Q: What does ωB97M-V//ωB97X-D3(BJ) give for gaseous Nb(O)Me (name: methyloxoniobium) (remark: a ground state's spin is unsure)?
A: The Nb 4d share of the extra electron's orbital in the relaxed anion is 45 %, the Nb 5s share of the extra electron's orbital in the relaxed anion is 26 %, the O 2p share of the extra electron's orbital in the relaxed anion is 5 %, the C 2p share of the extra electron's orbital in the relaxed anion is 4 %, the share of the extra electron's orbital in the relaxed anion that lies outside the free atoms' occupied shells is 18 % and the root-mean-square radius of the extra electron's orbital in the relaxed anion is 2.1 Å.

Q: What does ωB97M-V//ωB97X-D3(BJ) give for gaseous NbBr2 (name: niobium dibromide) (remark: a ground state's spin is unsure)?
A: The Nb 4d share of the extra electron's orbital in the relaxed anion is 80 %, the Br 4p share of the extra electron's orbital in the relaxed anion is 16 %, the share of the extra electron's orbital in the relaxed anion that lies outside the free atoms' occupied shells is 4 % and the root-mean-square radius of the extra electron's orbital in the relaxed anion is 1.6 Å.